DFT results

Q: What does r2SCAN + one-dimensional multiphonon theory with HSE06 coupling give for the V_Ge-B_Ge complex in Ge-I (net spin 1 μB at charge -2 and 0 μB at charge -3) (remark: the pair isn't bound at some charges; less sure for a partly filled level; depends on the cell's size; one charge would lose its carrier to a band; other routes probably dominate; such values missed their lab check badly, and real capture can be far faster)?
A: The direct MPE electron capture cross section at 300 K (initial charge -2) is 2.3e-19 cm².

Q: What does r2SCAN + one-dimensional multiphonon theory with HSE06 coupling give for the V_C-F_C complex in 4H-SiC (space group P63mc) (on the quasi-cubic site of C and the quasi-cubic site of C, net spin 1 μB at charge +2 and 0 μB at charge +1, in a metastable form at charge +1) (remark: such values missed their lab check badly, and real capture can be far faster)?
A: The direct nonradiative multiphonon hole capture cross section at T = 300 K, initial charge state +1 is 7.8e-19 cm².

Q: What does HSE06 + one-dimensional multiphonon theory give for the Pb_Ga defect in β-Ga2O3 (space group C2/m) (on the Ga site with 6 O neighbours at a mean 2.00 Å, net spin 0 μB at charge +1 and 1 μB at charge 0) (remark: one charge is never the lowest (negative U); from an extrapolated curve; near or past the s-wave limit, so it only shows fast capture; such values missed their lab check badly, and real capture can be far faster)?
A: The direct MPE electron capture cross section at 300 K (initial charge +1) is 1.3e-12 cm², the direct MPE electron capture cross section at 150 K (initial charge +1) is 2.5e-12 cm², the direct MPE electron capture cross section at 450 K (initial charge +1) is 8.5e-13 cm², the nonradiative electron capture coefficient at 300 K, direct multiphonon emission, for a center initially in charge state +1 is 2.9e-05 cm³/s and the thermal activation energy of σ_n near 300 K, electron capture at q = +1 is -0.02 eV.

Q: What does r2SCAN + one-dimensional multiphonon theory with HSE06 coupling give for Mo on Sn's site in rutile SnO2 (space group P42/mnm) (net spin 1 μB at charge +1 and 2 μB at charge 0) (remark: one charge would lose its carrier to a band; other routes probably dominate; depends on where the coupling is taken; such values missed their lab check badly, and real capture can be far faster)?
A: The direct nonradiative multiphonon hole capture cross section at T = 300 K, initial charge state 0 is 6.1e-20 cm².

Q: What does r2SCAN + one-dimensional multiphonon theory with HSE06 coupling give for the Li_Ga-B_Ga complex in hexagonal GaN (net spin 1 μB at charge +1 and 0 μB at charge 0, in a metastable form at charge +1) (remark: the same atoms are lower as another defect; the spin is unsure; one charge would lose its carrier to a band; such values missed their lab check badly, and real capture can be far faster)?
A: The direct nonradiative multiphonon hole capture cross section at T = 300 K, initial charge state 0 is 5.4e-18 cm².

Task: estimate the DD-r2SCAN + one-dimensional multiphonon theory with HSE06 coupling result for the O_i-W_In complex in monoclinic ZnGaInO4 (space group P2/m) (with its cations ordered, on the In site with 6 O neighbours at a mean 2.19 Å, net spin 1 μB at charge +2 and 0 μB at charge +1, in a metastable form at charge +1) (remark: one charge is never the lowest (negative U); from an extrapolated curve; other routes probably dominate; such values missed their lab check badly, and real capture can be far faster).
Answer: direct nonradiative multiphonon hole capture cross section at T = 300 K, initial charge state +1 7.8e-20 cm²

Task: estimate the HSE06 + one-dimensional multiphonon theory result for the Ir_Ga defect in cubic GaP (net spin 3 μB at charge -1 and 2 μB at charge -2) (remark: the spin is unsure; from an extrapolated curve; such values missed their lab check badly, and real capture can be far faster).
Answer: direct MPE electron capture cross section at 300 K (initial charge -1) 4.1e-17 cm², direct MPE electron capture cross section at 150 K (initial charge -1) 4.8e-18 cm², direct MPE electron capture cross section at 450 K (initial charge -1) 1e-16 cm², nonradiative electron capture coefficient at 300 K, direct multiphonon emission, for a center initially in charge state -1 7.7e-10 cm³/s and thermal activation energy of σ_n near 300 K, electron capture at q = -1 0.07 eV

Q: What does r2SCAN + one-dimensional multiphonon theory with HSE06 coupling give for the Sn_Zn defect in cubic ZnTe (space group F-43m) (net spin 1 μB at charge +1 and 0 μB at charge 0) (remark: other routes probably dominate; such values missed their lab check badly, and real capture can be far faster)?
A: The direct MPE electron capture cross section at 300 K (initial charge +1) is 1.4e-21 cm² and the direct nonradiative multiphonon hole capture cross section at T = 300 K, initial charge state 0 is 1.1e-21 cm².

Task: estimate the HISS + one-dimensional multiphonon theory with HSE06 coupling result for the Sb_Si defect in sinoite (Si2N2O) (net spin 1 μB at charge -2 and 0 μB at charge -3, in a metastable form at charge -3) (remark: one charge is never the lowest (negative U); the same atoms are lower as another defect; the repulsion is overstated; depends on where the coupling is taken; such values missed their lab check badly, and real capture can be far faster).
Answer: direct MPE electron capture cross section at 300 K (initial charge -2) 5.6e-21 cm²

Task: estimate the r2SCAN + one-dimensional multiphonon theory with HSE06 coupling result for the V_O-Al_Hf complex in monoclinic HfO2 (on the O site with 4 Hf neighbours at a mean 2.20 Å, net spin 0 μB at charge -1 and 1 μB at charge -2) (remark: the pair isn't bound at some charges; one charge would lose its carrier to a band; such values missed their lab check badly, and real capture can be far faster).
Answer: direct MPE electron capture cross section at 300 K (initial charge -1) 3.7e-21 cm²

Task: estimate the HISS + one-dimensional multiphonon theory with HSE06 coupling result for Mg on B's site in h-BN (space group P63/mmc) (net spin 2 μB at charge +1 and 1 μB at charge 0) (remark: it has rearranged away from the named sites; such values missed their lab check badly, and real capture can be far faster).
Answer: direct nonradiative multiphonon hole capture cross section at T = 300 K, initial charge state 0 6.7e-16 cm²

Task: estimate the HISS + one-dimensional multiphonon theory with HSE06 coupling result for the Fe_Al defect in rhombohedral AlLaO3 (space group R-3c) (net spin 5 μB at charge 0 and 4 μB at charge -1) (remark: from an extrapolated curve; other routes probably dominate; depends on where the coupling is taken; such values missed their lab check badly, and real capture can be far faster).
Answer: direct MPE electron capture cross section at 300 K (initial charge 0) 5e-20 cm²

Q: What does r2SCAN + one-dimensional multiphonon theory with HSE06 coupling give for the N_i defect in ordered Hf0.5Zr0.5O2 (space group Pc) (net spin 0 μB at charge +3 and 1 μB at charge +2, in a metastable form at charge +3) (remark: a lower electronic state was found; the host also self-traps holes; such values missed their lab check badly, and real capture can be far faster)?
A: The direct nonradiative multiphonon hole capture cross section at T = 300 K, initial charge state +2 is 9.8e-21 cm².

Q: What does HSE06 + one-dimensional multiphonon theory give for the H_i-F_O complex in α-Al2O3 (net spin 1 μB at charge +3 and 0 μB at charge +2, in a metastable form at charge +3) (remark: the pair isn't bound at some charges; the repulsion is overstated; such values missed their lab check badly, and real capture can be far faster)?
A: The direct nonradiative multiphonon hole capture cross section at T = 300 K, initial charge state +2 is 3.3e-24 cm², the direct nonradiative multiphonon hole capture cross section at T = 450 K, initial charge state +2 is 1.8e-22 cm², the nonradiative hole capture coefficient at 300 K, direct multiphonon emission, for a centre initially in charge state +2 is 2.6e-17 cm³/s and the apparent activation energy E_σ for hole capture at charge +2, from the cross-section near 300 K is 0.27 eV.

Q: What does r2SCAN + one-dimensional multiphonon theory with HSE06 coupling give for the Au_Zr defect in monoclinic ZrO2 (net spin 0 μB at charge -1 and 1 μB at charge -2) (remark: the host also self-traps holes; other routes probably dominate; such values missed their lab check badly, and real capture can be far faster)?
A: The direct nonradiative multiphonon hole capture cross section at T = 300 K, initial charge state -2 is 2e-20 cm².

Q: What does HSE06 + one-dimensional multiphonon theory give for the Ir_Ti defect in tetragonal TiSrO3 (space group I4/mcm) (net spin 2 μB at charge +1 and 1 μB at charge 0) (remark: the carrier changes its orbital on the way; depends on the cell's size; may include a distortion of the host itself; from an extrapolated curve; depends on where the coupling is taken; such values missed their lab check badly, and real capture can be far faster)?
A: The direct nonradiative multiphonon hole capture cross section at T = 300 K, initial charge state 0 is 6.3e-18 cm², the direct nonradiative multiphonon hole capture cross section at T = 150 K, initial charge state 0 is 4.6e-18 cm², the direct nonradiative multiphonon hole capture cross section at T = 450 K, initial charge state 0 is 1.1e-17 cm², the nonradiative hole capture coefficient at 300 K, direct multiphonon emission, for a centre initially in charge state 0 is 4.1e-11 cm³/s and the apparent activation energy E_σ for hole capture at charge 0, from the cross-section near 300 K is 0.03 eV.